First-principles data

| compound | symmetry | method | result |
|---|---|---|---|
| RbLiMnSe2 | I-4m2 | r2SCAN+rVV10 | conduction-band effective mass parallel to the ab plane 1.1 m₀; electron effective mass me* along the c direction 5.8 m₀ |
| ZnNiGeO4 | Cmcm | r2SCAN+U | electron DOS mass mde 0.30 m₀; NC (300 K) 4.1e+18 per cm³; energy of the next same-spin conduction band above the lowest conduction band 1.62 eV; effective hole mass 2.3 m₀; hole DOS effective mass 2.3 m₀; valence band effective density of states Nv at 300 K 8.7e+19 per cm³ |
| Ca2NiSi | R3m | r2SCAN+rVV10 | mean Bader basin volume V_Bader of Ca 26.3 Å³; mean Bader basin volume V_Bader of Ni 23.8 Å³; mean Bader basin volume V_Bader of Si 27.7 Å³ |
| Pt3Bi2Se2 | I2_13 | r2SCAN | shortest Pt–Se distance 2.45 angstrom; shortest Pt–Bi distance 2.81 angstrom |
| La2Rh3Ga5 | Ibam | r2SCAN | cell volume per atom 19 Å3/atom |
| YMgNi4 | F-43m | r2SCAN | plasma energy 3.61 eV; vF,rms 3.45 ×10⁵ m/s; product of electrical resistivity ρ and carrier mean free path λ 13.9 ×10⁻¹⁶ Ω m²; current spin polarization -26 % |
| C6H6NO8PrS | P-1 | r2SCAN+rVV10 | C44 23.1 GPa; C55 14.8 GPa; C66 8.5 GPa; C14 3.7 GPa; C15 -1.7 GPa; C16 -2.3 GPa |
| Pa2AsON | P3m1 | r2SCAN | interband part of Im ε(ω) at a photon energy of 3 eV 9.3; interband part of Im ε(ω) at a photon energy of 5 eV 8.4 |
| K2LiGaBi2 | Ibam | r2SCAN+rVV10 | mean Bader basin volume V_Bader of K 24.1 Å³; mean Bader basin volume V_Bader of Li 4.3 Å³; mean Bader basin volume V_Bader of Ga 21.4 Å³; mean Bader basin volume V_Bader of Bi 56.8 Å³ |
| BaAuGe | P-6m2 | r2SCAN | small-sphere absorption in water over the 400–700 nm range 29 μm²/μm³; small-sphere absorption in water over the 700–1350 nm range 5.1 μm²/μm³ |
| Ba3Bi2RuO9 | P-3c1 | r2SCAN | barium 5p occupation number per atom 5.9; Ba 5p-band center vs. EF (occupied states) -11.97 eV; bismuth 6s occupation number per atom 1.5; Bi 6s-band center vs. EF (occupied states) -8.62 eV; bismuth 6p occupation number per atom 1.2; Bi 6p-band center vs. EF (occupied states) -4.90 eV |
| RbAmSe2 | R-3m | r2SCAN+rVV10 | incompressibility 37 GPa |
| LiCeSn2Br8 | P2/m | r2SCAN+U | cerium 5d occupation number per atom 1.6; cerium 4f occupation number per atom 1.2; band center ε_4f − E_VBM of occupied Ce states -0.11 eV; tin 5s occupation number per atom 2.0; band center ε_5s − E_VBM of occupied Sn states -5.03 eV; tin 5p occupation number per atom 1.4 |
| LaTiSb2 | P4/nmm | r2SCAN+rVV10 | lanthanum 5d occupation number per atom 2.3; La 5d-band center vs. EF (occupied states) -2.64 eV; lanthanum 4f occupation number per atom 0.2; La 4f-band center vs. EF (occupied states) -1.88 eV; titanium 3d occupation number per atom 2.9; Ti 3d-band center vs. EF (occupied states) -1.58 eV |
| La5NiGe3 | P6_3/mcm | r2SCAN | electric field gradient Vzz at Ni 2.30 ×10²¹ V/m²; η of the EFG at Ni 0.00; Ni NQCC (absolute value) 9.01 MHz; highest ν_NQR(Ni) 4.51 MHz; electric field gradient Vzz at Ge 8.45 ×10²¹ V/m²; η of the EFG at Ge 0.19 |
| Ba5SrZn4 | P4/mmm | r2SCAN | resistivity–mean free path product along the worst axis 72.3 ×10⁻¹⁶ Ω m² |
| Ti2S3 | Cc | r2SCAN | Ti-3d N(EF) per eV per Ti atom 1.01; S-3p N(EF) per eV per S atom 0.089 |
| Na2LiCeF8 | P2/m | r2SCAN | shortest Li–F distance 1.90 angstrom; dNN(F–F) 1.95 angstrom; shortest Ce–F distance 2.17 angstrom; shortest Na–F distance 2.31 angstrom |
| Na3ScAl2Se6 | C2/m | r2SCAN | energy above the ground-state hull 56 meV per atom; cohesive energy per atom 3.85 eV per atom; crystallographic density Dx 4.09 g/cm³ |
| tetragonal TiSnO3 | - | r2SCAN shifted to the HSE06 gap | refractive index in the long-wavelength limit 2.37; ion-clamped dielectric constant 5.64; n(589 nm) 2.49; long-wavelength birefringence 0.095; birefringence at a wavelength of 589 nm 0.099; direct absorption onset at α = 1 μm⁻¹ 3.36 eV |
| YHfGa6 | P4/mmm | r2SCAN | cell volume per atom 18 Å3/atom |
| Sc2As | P-62m | r2SCAN | magnetization M 0.3 μB per atom |
| Sc3Ni2RhSn3 | P-62m | r2SCAN | real relative permittivity (n² − k²) at 633 nm 14; imaginary permittivity ε″ at 633 nm 26 |
| Rh3IrCu | P-1 | r2SCAN | interband part of Im ε(ω) at a photon energy of 3 eV 16; interband part of Im ε(ω) at a photon energy of 5 eV 4.8 |
| Cs3BiU2S9 | P-3m1 | r2SCAN+rVV10 | ⟨q_Bader⟩(Cs) 0.82 e; ⟨q_Bader⟩(Bi) 1.46 e; ⟨q_Bader⟩(U) 2.16 e; ⟨q_Bader⟩(S) -0.92 e |
| Hf2Nb2Pd | I4/mmm | r2SCAN | Nb NQCC (absolute value) 49.1 MHz; highest ν_NQR(Nb) 8.18 MHz; electric field gradient Vzz at Pd -8.80 ×10²¹ V/m²; η of the EFG at Pd 0.00; Pd NQCC (absolute value) 140 MHz; highest ν_NQR(Pd) 42.1 MHz |
| LiRh2Ge | Fm-3m | r2SCAN | modulus of rigidity 101 GPa; Young's modulus of elasticity 257 GPa; ν 0.27; crystallographic density Dx 9.42 g/cm³; modulus of hydrostatic compression 188 GPa; universal anisotropy index A^U 0.00 |
| V2Pd13 | P-1 | r2SCAN | C11 289 GPa; C12 130 GPa; C13 130 GPa; C22 262 GPa; C23 152 GPa; C33 268 GPa |
| BaSr2Zn3 | P4/mmm | r2SCAN | C11 45.6 GPa; C12 16.9 GPa; C13 16.5 GPa; C33 46.0 GPa; C44 19.2 GPa; C66 21.1 GPa |
| Ba2PO3N | Pnma | r2SCAN | C11 149 GPa; C12 57.3 GPa; C13 52.5 GPa; C22 125 GPa; C23 49.2 GPa; C33 128 GPa |
| CaIn2Se4 | Cmcm | r2SCAN+rVV10 | shortest In–Se distance 2.63 angstrom; shortest Ca–Se distance 2.88 angstrom |
| HoMnTeO6 | C2/c | r2SCAN+U | CBM effective mass 15.00 m₀ |